Computed values

- α-cristobalite SiO2(101) with 4.9 single silanols per nm², band of the bend of OH bonded to Hf and Si (mixed with the Si-O stretch of OH bonded to Si; bend of OH bonded to Si; the higher in wavenumber of 2 such; 2 modes per cell) at the reacting site before the step Hf-O-H* + GaMe3 → Hf-O-GaMe2* + CH4 (earlier: HfCl4 binds at O-H and loses Cl as HCl, then H2O replaces the grafted group's Cl with OH, releasing HCl (three times)), 1.6 nm² cell: DFT-PBEsol (remark: such values missed their lab check in r2SCAN+rVV10) mean harmonic wavenumber weighted by IR intensity 972 cm⁻¹